Calculated properties

formula & symmetry & system & theory & remark & result \\
\hline
CuAlBr$_4$ & P$\bar{4}$2c & self-trapped electron & r²SCAN+rVV10 & no self-trapped carrier was found & polaron self-trapping energy 0.00 eV \\
YSbSe$_3$ & P2$_1$/m & self-trapped hole & r²SCAN+rVV10 & no self-trapped carrier was found & polaron self-trapping energy 0.00 eV \\
YCuS2 & Pnma & self-trapped hole & r2SCAN meta-GGA & no self-trapped carrier was found & polaron self-trapping energy 0.00 eV \\
Ag$_2$CdGeTe$_2$Se$_2$ & C2 & self-trapped hole & r²SCAN+rVV10 & no self-trapped carrier was found & polaron self-trapping energy 0.00 eV \\
Sr6Y2Ga4O15 & C2 & self-trapped hole & r2SCAN meta-GGA & - & polaron self-trapping energy 1.14 eV; energy level above the valence band maximum 2.52 eV; lattice deformation energy 1.38 eV \\
C$_{13}$H$_{20}$N$_2$O & P$\bar{1}$ & self-trapped electron & r²SCAN+rVV10 & - & polaron self-trapping energy 0.85 eV; level position below the CBM 3.07 eV; lattice deformation energy 2.22 eV; activation energy for hopping 0.58 eV \\
CsSb(PO$_4$)$_2$ & P$\bar{3}$ & self-trapped hole & r2SCAN meta-GGA & - & polaron self-trapping energy 1.06 eV; energy level above the valence band maximum 2.41 eV; lattice deformation energy 1.35 eV; activation energy for hopping 0.42 eV \\
pyrite-type CdS$_2$ & Pa$\bar{3}$ & self-trapped hole & r2SCAN meta-GGA & no self-trapped carrier was found & polaron self-trapping energy 0.00 eV \\
1T-ZrS$_2$ & - & self-trapped hole & r²SCAN+rVV10 & no self-trapped carrier was found & polaron self-trapping energy 0.00 eV \\
SiSe$_2$ & P2$_1$/c & self-trapped hole & r²SCAN+rVV10 & no self-trapped carrier was found & polaron self-trapping energy 0.00 eV \\
CdI2-type ZrSe$_2$ & - & self-trapped hole & r²SCAN+rVV10 & no self-trapped carrier was found & polaron self-trapping energy 0.00 eV \\
Al$_2$Te$_5$ & C2/m & self-trapped electron & r²SCAN+rVV10 & no self-trapped carrier was found & polaron self-trapping energy 0.00 eV \\
Mg$_2$ZnO$_3$ & P$\bar{3}$m1 & self-trapped electron & r2SCAN meta-GGA & no self-trapped carrier was found & polaron self-trapping energy 0.00 eV \\
LiTaO$_3$ & Pnma & self-trapped hole & r2SCAN meta-GGA & - & polaron self-trapping energy 0.63 eV; energy level above the valence band maximum 1.85 eV; lattice deformation energy 1.22 eV \\
Bi6MgO8(SO4)2 & C2 & self-trapped electron & r2SCAN meta-GGA & - & polaron self-trapping energy 0.18 eV; level position below the CBM 1.68 eV; lattice deformation energy 1.50 eV; activation energy for hopping 0.18 eV \\
Na$_2$Mg$_2$NiH$_6$ & Pnma & self-trapped electron & r2SCAN meta-GGA & no self-trapped carrier was found & polaron self-trapping energy 0.00 eV \\
SrWO$_4$ & P4/nbm & self-trapped electron & r2SCAN meta-GGA & - & polaron self-trapping energy 0.61 eV; level position below the CBM 1.66 eV; lattice deformation energy 1.05 eV; activation energy for hopping 0.35 eV \\
C$_{11}$H$_{16}$Cl$_3$N$_5$Pd & P$\bar{1}$ & self-trapped hole & r²SCAN+rVV10 & - & polaron self-trapping energy 0.18 eV; energy level above the valence band maximum 0.47 eV; lattice deformation energy 0.29 eV; activation energy for hopping 0.06 eV \\
GeSi$_2$O$_6$ & C2/c & self-trapped hole & r2SCAN meta-GGA & - & polaron self-trapping energy 0.71 eV; energy level above the valence band maximum 2.15 eV; lattice deformation energy 1.44 eV; activation energy for hopping 0.25 eV \\
CaIn$_2$S$_4$ & Cccm & self-trapped hole & r2SCAN meta-GGA & - & polaron self-trapping energy 0.03 eV; energy level above the valence band maximum 0.89 eV; lattice deformation energy 0.86 eV \\
Zn$_2$TeSe & I$\bar{4}$2d & self-trapped hole & r²SCAN+rVV10 & no self-trapped carrier was found & polaron self-trapping energy 0.00 eV \\
BaSr$_2$GaO$_4$F & I4/mcm & self-trapped hole & r2SCAN meta-GGA & - & polaron self-trapping energy 0.75 eV; energy level above the valence band maximum 2.00 eV; lattice deformation energy 1.25 eV \\
AgCdInS$_3$ & Cm & self-trapped electron & r²SCAN+rVV10 & no self-trapped carrier was found & polaron self-trapping energy 0.00 eV \\
TlSbP$_2$Se$_6$ & P2$_1$ & self-trapped electron & r²SCAN+rVV10 & - & polaron self-trapping energy 0.22 eV; level position below the CBM 0.89 eV; lattice deformation energy 0.67 eV \\
BaGe2O5 & Cmce & self-trapped hole & r2SCAN meta-GGA & - & polaron self-trapping energy 0.73 eV; energy level above the valence band maximum 2.03 eV; lattice deformation energy 1.30 eV; activation energy for hopping 0.06 eV \\
Sr$_7$Zr(BO$_3$)$_6$ & R$\bar{3}$ & self-trapped electron & r2SCAN meta-GGA & - & polaron self-trapping energy 1.13 eV; level position below the CBM 2.44 eV; lattice deformation energy 1.31 eV \\
SbAsTeSe2 & R3m & self-trapped hole & r²SCAN+rVV10 & no self-trapped carrier was found & polaron self-trapping energy 0.00 eV \\
Zn$_2$Si$_2$SbAs$_3$ & C2 & self-trapped hole & r2SCAN meta-GGA & no self-trapped carrier was found & polaron self-trapping energy 0.00 eV \\
NaZnPO4 & P21/c & self-trapped electron & r2SCAN meta-GGA & no self-trapped carrier was found & polaron self-trapping energy 0.00 eV \\
AgIr(SO$_4$)$_2$ & C2/m & self-trapped hole & r2SCAN meta-GGA & - & polaron self-trapping energy 0.31 eV; energy level above the valence band maximum 0.87 eV; lattice deformation energy 0.56 eV; activation energy for hopping 0.08 eV \\
CuInW2O8 & C2/c & self-trapped hole & r2SCAN meta-GGA & no self-trapped carrier was found & polaron self-trapping energy 0.00 eV \\
Ba$_2$BN$_2$F & Pnma & self-trapped hole & r2SCAN meta-GGA & - & polaron self-trapping energy 0.30 eV; energy level above the valence band maximum 0.93 eV; lattice deformation energy 0.63 eV; activation energy for hopping 0.11 eV \\